When TiRu2Si (Fm-3m) (+1% uniaxial strain along [110]) is calculated with optB88-vdW, the volume is 13.7 Å³ per atom.

We ran DFT (PBEsol) on rhombohedral MgCdZn₂S₄ (No. 160) ((0001)-plane biaxial strain: -1.5%) and found that its volume is 21.0 Å³ per atom.

We ran DFT (r2SCAN) on triclinic Cu₂C₃S₃ (No. 2) and found that its volume is 14.8 Å³ per atom.

When rhombohedral Pb₃SnZnTe₅ (No. 160) is calculated with DFT (LDA), the volume is 30.2 Å³ per atom.

When rhombohedral KMg₄As₃ (No. 166) is calculated with hybrid DFT (HSE06), the volume is 25.1 Å³ per atom.

When triclinic C₁₀H₁₂N₂O₈Te₂ (No. 2) is calculated with rVV10, the volume is 10.9 Å³ per atom.

When monoclinic La₄Li₄SiGe₃ (No. 5) is calculated with PET-MAD-S 1.6 (machine-learned potential), the volume is 23.3 Å³ per atom.

When tetragonal ReNi₄ (No. 87) is calculated with DFT (LDA), the volume is 10.8 Å³ per atom.